When the rhombohedral ordered In0.5Al0.5As0.5Sb0.5 (11-20) surface (R3m, #160) (film thickness 10.8 Å) is calculated with hybrid DFT (HSE06), the electron affinity is 4.00 eV.
When the tetragonal NaBH4 (001) surface (P42/nmc, #137) (film thickness 11.6 Å) is calculated with BEEF-vdW, the electron affinity is 1.62 eV.
When the orthorhombic ordered Cd0.8Hg0.2S0.8Se0.2 (100) surface (Imm2, #44) (film thickness 8.3 Å) is calculated with HISS, the electron affinity is 4.12 eV.
We ran DFT-PBEsol on the α-WO3 (101) surface (P4/ncc, #130) (film thickness 6.6 Å) and found that its electron affinity is 6.15 eV. In the lab, WO3 (P21/c) shows an electron affinity of 6.4 eV.
We ran DFT (r2SCAN) on the monoclinic Ca2CrNbO6 (010) surface (P21/c, #14) (film thickness 11.0 Å) (remark: not the ground state) and found that its electron affinity is 3.38 eV.
When the tetragonal SrB2C2 (100) surface (P4/mbm, #127) (film thickness 10.8 Å) is calculated with r2SCAN+D3(BJ)-ATM+SOC, the electron affinity is 3.72 eV.
We ran N12 on the (110) surface of Pb5SSe4 (I4/m) (13.6 Å film) and found that its electron affinity is 3.35 eV.
We ran r2SCAN+D3(BJ)-ATM on a sheet of monoclinic Ca2CdI6 (C2/m, #12) (3-layer stack) and found that its electron affinity is 3.75 eV.
When a sheet of rhombohedral NiPSe3 (R-3, #148) (1 ML) is calculated with TM (remark: not the ground state), the electron affinity is 4.77 eV.
When a (100) film of Zn2Ge3O8 (ca. 10 Å thick, in the ordered crystal's own setting) is calculated with DFT (LDA), the electron affinity is 4.51 eV.
We ran DFT-PBEsol on the (010) surface of CdSnO3 (P21/m) (11.4 Å film) and found that its electron affinity is 5.21 eV.
We ran HISS on the (11-20) surface of hexagonal perovskite RbCoCl3 (P63/mmc) (6.9 Å film) (remark: doubtful: this k-mesh is coarse for a metal) and found that its electron affinity is 2.62 eV.
We ran HISS on a sheet of rhombohedral GaGeSe (R-3m, #166) (1 ML) and found that its electron affinity is 3.91 eV.
When a sheet of monoclinic ordered MoS1.25Se0.5Te0.25 (Pm, #6) (3-layer stack) is calculated with r2SCAN+D3(BJ)-ATM+SOC (remark: doubtful), the electron affinity is 3.89 eV.
We ran rVV10+SOC on the trigonal BaBePH (11-20) surface (P3m1, #156) (film thickness 17.9 Å) and found that its electron affinity is 2.44 eV.
We ran DFT (r2SCAN) on the (100) surface of SrGaAlSe4 (P4/nbm) (11.5 Å film) and found that its electron affinity is 3.74 eV.
We ran r2SCAN-L on the monoclinic ordered TlBr0.8I0.2 (100) surface (C2/m, #12) (film thickness 20.3 Å) and found that its electron affinity is 2.81 eV.
When the monoclinic ordered Ga0.5Al0.5P (100) surface (C2/m, #12) (film thickness 6.4 Å) is calculated with hybrid DFT (HSE06), the electron affinity is 2.90 eV.
We ran HSE06@PBE on the (100) face of ferruccite (NaBF4) (Cmcm, #63) (film thickness 6.8 Å) and found that its electron affinity is 1.12 eV.
We ran hybrid DFT (HSE06) on a neutral O vacancy defect (next to 1 Ge and 2 Pd) in a sheet of Pd2GeO6 (27 atoms/cell) (remark: doubtful) and found that its electron affinity is 6.44 eV.
When the orthorhombic BaSrCdAs2 (100) surface (Cmc21, #36) (film thickness 9.0 Å) is calculated with hybrid DFT (HSE06), the electron affinity is 2.80 eV.
When the monoclinic LiPoO2Br (010) surface (P21/m, #11) (film thickness 6.1 Å) is calculated with hybrid DFT (HSE06), the electron affinity is 2.87 eV.
We ran r2SCAN+rVV10 on the (110) surface of In2GaAlSe6 (C2/c) (8.7 Å film) and found that its electron affinity is 4.40 eV.
We ran WC on the orthorhombic Ag2TlAsS4 (100) surface (I222, #23) (film thickness 10.0 Å) (remark: doubtful: the cells may differ in a second way, such as a distortion that only some of them made, so their differences needn't come from the stated change) and found that its electron affinity is 4.16 eV.